Q: What does HSE06+SOC give for a Hg0.6875Cd0.3125S0.0625Se0.9375/Zn0.25Cd0.75Se0.875Te0.125 heterostructure (substrate: CdSe0.6875Te0.3125(001))?
A: The conduction band discontinuity ΔE_c (positive if higher in Zn0.25Cd0.75Se0.875Te0.125) is 0.901 eV, the valence band discontinuity ΔE_v (positive if higher in Hg0.6875Cd0.3125S0.0625Se0.9375) is 0.174 eV, the calculated band gap of Hg0.6875Cd0.3125S0.0625Se0.9375 is 0.159 eV and the calculated band gap of Zn0.25Cd0.75Se0.875Te0.125 is 1.234 eV.

Q: What does a dielectric-dependent hybrid+SOC give for KTa0.5Nb0.5O3/LaGaO3 on SrTiO3(001) (remark: this method failed a lab check: barrier for electrons)?
A: The conduction band discontinuity ΔE_c (positive if higher in LaGaO3) is 2.429 eV.

Q: What does HSE06+SOC give for a Si0.3125Ge0.6875/Si0.9375Sn0.0625 heterostructure (substrate: Si0.25Ge0.75(001))?
A: The conduction band discontinuity ΔE_c (positive if higher in Si0.9375Sn0.0625) is -0.488 eV, the valence band discontinuity ΔE_v (positive if higher in Si0.3125Ge0.6875) is 0.290 eV, the calculated band gap of Si0.3125Ge0.6875 is 0.902 eV and the calculated band gap of Si0.9375Sn0.0625 is 0.704 eV.

Q: What does HSE06+SOC give for an In0.625Al0.375As/InP heterostructure (substrate: InP(110))?
A: The conduction band discontinuity ΔE_c (positive if higher in InP) is -0.075 eV, the valence band discontinuity ΔE_v (positive if higher in In0.625Al0.375As) is 0.297 eV, the calculated band gap of In0.625Al0.375As is 1.162 eV and the calculated band gap of InP is 1.384 eV.

Q: What does HSE06+SOC give for an In0.1875Al0.8125As0.3125Sb0.6875/In0.5Ga0.5As heterostructure (substrate: In0.75Ga0.25As(001))?
A: The conduction band discontinuity ΔE_c (positive if higher in In0.5Ga0.5As) is -1.088 eV, the valence band discontinuity ΔE_v (positive if higher in In0.1875Al0.8125As0.3125Sb0.6875) is 0.160 eV, the calculated band gap of In0.1875Al0.8125As0.3125Sb0.6875 is 1.396 eV and the calculated band gap of In0.5Ga0.5As is 0.468 eV.

Task: estimate the HSE06+SOC result for Hg0.4375Mg0.5625S0.75Te0.25/MgSe0.9375Te0.0625 on InP(001).
Answer: conduction band discontinuity ΔE_c (positive if higher in MgSe0.9375Te0.0625) 1.134 eV, valence band discontinuity ΔE_v (positive if higher in Hg0.4375Mg0.5625S0.75Te0.25) 0.576 eV, calculated band gap of Hg0.4375Mg0.5625S0.75Te0.25 1.474 eV and calculated band gap of MgSe0.9375Te0.0625 3.183 eV

Task: estimate the HSE06+SOC result for a GaAs0.375P0.625/AlP heterostructure (substrate: In0.0625Al0.9375P(001)).
Answer: conduction band discontinuity ΔE_c (positive if higher in AlP) -0.650 eV, valence band discontinuity ΔE_v (positive if higher in GaAs0.375P0.625) 0.848 eV, calculated band gap of GaAs0.375P0.625 2.005 eV and calculated band gap of AlP 2.204 eV

Task: estimate the HSE06+SOC result for a GaAs0.25Sb0.75/In0.5Al0.5As heterostructure (substrate: InP(110)).
Answer: conduction band discontinuity ΔE_c (positive if higher in In0.5Al0.5As) -0.182 eV, valence band discontinuity ΔE_v (positive if higher in GaAs0.25Sb0.75) 0.933 eV, calculated band gap of GaAs0.25Sb0.75 0.669 eV and calculated band gap of In0.5Al0.5As 1.420 eV

Task: estimate the HSE06+SOC result for Ge/Si0.21875Ge0.65625Sn0.125 on Ge(001).
Answer: conduction band discontinuity ΔE_c (positive if higher in Si0.21875Ge0.65625Sn0.125) 0.033 eV, valence band discontinuity ΔE_v (positive if higher in Ge) -0.060 eV, calculated band gap of Ge 0.716 eV and calculated band gap of Si0.21875Ge0.65625Sn0.125 0.688 eV

Q: What does HSE06+SOC give for an In0.375Ga0.625Sb/InAs0.5Sb0.5 heterostructure (substrate: In0.4375Al0.5625Sb(001)) (remark: a layer has next to no gap)?
A: The conduction band discontinuity ΔE_c (positive if higher in InAs0.5Sb0.5) is -0.336 eV, the valence band discontinuity ΔE_v (positive if higher in In0.375Ga0.625Sb) is 0.242 eV, the calculated band gap of In0.375Ga0.625Sb is 0.143 eV and the calculated band gap of InAs0.5Sb0.5 is 0.048 eV.

Task: estimate the HSE06+SOC result for GaAs/Al0.4375Ga0.5625As on GaAs(001).
Answer: conduction band discontinuity ΔE_c (positive if higher in Al0.4375Ga0.5625As) 0.358 eV, valence band discontinuity ΔE_v (positive if higher in GaAs) 0.254 eV, calculated band gap of GaAs 1.304 eV and calculated band gap of Al0.4375Ga0.5625As 1.916 eV

Task: estimate the HSE06+SOC result for an In0.25Al0.5Ga0.25N/In0.125Al0.75Ga0.125N heterostructure (substrate: GaN(0001)).
Answer: conduction band discontinuity ΔE_c (positive if higher in In0.125Al0.75Ga0.125N) 0.667 eV, calculated band gap of In0.25Al0.5Ga0.25N 2.932 eV and calculated band gap of In0.125Al0.75Ga0.125N 4.084 eV